DFT results

| Formula | Space group | System | Method | Remark | Result |
|---|---|---|---|---|---|
| amorphous In-Ga mixed oxide with a molar In-to-Ga ratio of 1:5 | - | Ga atom (bonded to 4 O; 3.73 Å from the defect) at an O vacancy (charge 0; the missing O was bonded to 3 Ga; nearest metals Ga at 1.5 Å, Ga at 1.6 Å, Ga at 2.3 Å, In at 3.5 Å and Ga at 3.7 Å) | HSE06 on r²SCAN geometries | such values missed their lab check; a learned potential made the glass | ⁷¹Ga quadrupole coupling C_Q (eQV_zz/h) -19.0 MHz |
| bare GaSb(110) | - | etch step XeF2(g) → 2 F (each on 1 Ga) + Xe (near the surface, with no covalent bond to it) (XeF2 breaking its Xe-F bond), 1.58 nm² cell | rev-vdW-DF2//r²SCAN+rVV10 | not checked against measurements | E(product) − E(separated reactants) -4.80 eV |
| Sn on Mo's site beside an adatom of H in free-standing monolayer 2H-MoS2 | - | - | DFT-HSE06 | not checked against measurements | formation energy when neutral (from α-Sn, H2 gas and bcc Mo) 5.63 eV |
| alpha-Al2O3 | R-3c | F on O's site next to Ge on Al's site, charge -1, spin 1/2, about C1 symmetry, nucleus: O with 4 Al at 1.87 to 1.99 Å, 2.86 Å from the atom with the most spin | r²SCAN on HSE06 geometries | this charge is never the stable one | e²qQ/h for ¹⁷O 2.18 MHz; net spin within the atom's Voronoi cell 0.043 electrons |
| bare a-HfO₂ | - | O atom (in CH3O; bonded to C, and to Hf of the surface) of reacted MeOH (split into CH3O (on Hf) and H (on O)), adsorbate coverage of 0.84 per nm² | PBEsol ΔSCF on r²SCAN+rVV10 geometries | its lab check passed, but had no case like this; one small patch, and a learned potential made the glass; other products may be lower | O 1s binding energy (referenced to the vacuum level of the adsorbate-free surface, calibrated to one measured line) 536.18 eV; O 1s binding energy shift relative to the substrate peak 0.41 eV |
| reaction Al(Me-amd)Cl2* → AlCl2* + Me-amd* on Al/Cu-terminated θ-CuAl2(101) | - | Me-amd: N,N'-dimethylacetamidinate | r²SCAN+rVV10//rev-vdW-DF2 | this method puts whole depositions too far uphill | reaction energy for separately adsorbed reactants and products 0.60 eV |
| interface between SiO₂ and Si(001) in model 3 | - | Si dangling bond (backed by three Si, a centre of the Pb family) with added S near the interface, depth in Si = 0.9 Å, relative to interface 1 | DFT-HSE06 | one site in one model; the passivant also bonds to other atoms; its rebonding leaves an atom further out short of a bond; this method missed its lab check | A_iso(29Si) of the atom with the highest spin population, q = 0 -193.3 MHz |
| amorphous In-Ga mixed oxide with a molar In-to-Ga ratio of 1:1 | - | In atom (with a share of the trapped electrons; neighbours O at 2.08, 2.11 and 2.27 Å; nearest metal Ga at 2.65 Å; 1.47 Å from the defect) at an O vacancy with one H 3.3 Å away (charge -1; as H on metal; the missing O was bonded to 1 In and 2 Ga; the metals nearest to the vacant site are In at 1.5 Å, Ga at 1.7 Å, Ga at 2.7 Å, Ga at 3.5 Å and In at 3.7 Å) | DFT-r2SCAN | such values missed their lab check, which had only other elements; a learned potential made the glass; metals trap two of the electrons, and in HSE06 such forms are almost never as stable as charge +1 | indium-115 quadrupolar coupling C_Q -421 MHz; quadrupolar asymmetry 0.85 |
| hexagonal La2O3 | P-3m1 | Zr on La's site next to interstitial O, charge 0, spin 1/2, about Cs symmetry, nucleus: O with 1 O at 2.12 Å and 5 La at 2.42 to 2.99 Å, with the most spin | r²SCAN on HSE06 geometries | this charge is never the stable one | e²qQ/h for ¹⁷O -7.39 MHz; net spin within the atom's Voronoi cell 0.477 electrons |
| substitutional F at the O site in a-InGaZnO with In:Ga:Zn = 3:2:1 | - | fourfold-coordinated O site, originally 1.91 Å from Ga, 2.17 and 2.21 Å from two In, 2.24 Å from Zn | DD-PBE0 | a learned potential made the glass; not checked against measurements; one site in one model; includes a lasting rearrangement of the glass | Fermi level, counted upwards from the conduction band minimum, at which the ion takes two electrons and parts into a neutral O vacancy and a distant ion (charge +1) 0.48 eV |
| perovskite polymorph of NaTaO₃ | - | biaxially strained (001) film, ε = +2%, space group P1, pseudo-cubic frame with a ≤ b | PBEsol on r²SCAN+rVV10 geometries | not checked against measurements | mean Born dynamical charge of oxygen in the a direction -3.04 e; site-averaged b-axis Born effective charge of oxygen -3.15 e; ⟨Z*cc⟩ of O -3.13 e |
| a CuInP2S6-type monolayer of CuLaP2Se6 | - | in a form with no polar shift, on the polar form's lattice | HSE06 on r²SCAN+rVV10 geometries | not checked against measurements | energy relative to the polar phase 149.71 meV per 10-atom cell |
| 2H-AlN | - | Ta replacing Al (Ta_Al), neutral defect with 2 unpaired electrons | PBEsol (partly with r²SCAN force constants) + T-matrix | not checked against measurements; leaves out scattering by the defect's spin or reorientation | lowest resonance frequency of phonon scattering from scattering phase shifts, sharp and broad resonances alike 3.0 THz |
| low-cristobalite SiO₂(101) (single-silanol coverage: 4.9 nm⁻²) | - | band of the Hf-C stretch of CH bonded to two C and Hf (mixed with the skeletal bend at CH bonded to two C and Hf; 2 modes per cell) at the reacting site after the step O-H* + HfCp2Me2 → O-Hf(C5H5)2Me* + CH4, 1.6 nm² per periodic cell | DFT-PBEsol | such values missed their lab check in r2SCAN+rVV10; the product may have lower forms; less sure, as it couples to atoms that were held | intensity-weighted band center in the harmonic approximation 298 cm^-1 |
| HfZrO4 | P-1 | Ba on Hf's site, an ordered alloy | DD-RSH-CAM | this charge state isn't settled | Ba–O nearest-neighbour bond length for charge -2 2.33 Å; magnitude of the Ba displacement from its lattice site for defect charge -2 0.23 Å |
| pristine GaAs (110) facet | - | P atom (bonded to 3 H, and to Ga of the surface) of intact adsorbed PH3, adsorbate coverage of 0.74 per nm² | HSE06 ΔSCF on r²SCAN+rVV10 geometries | its lab check passed, but had no case like this | P 2p3/2 binding energy (referenced to the vacuum level of the adsorbate-free surface, calibrated to one measured line) 136.43 eV |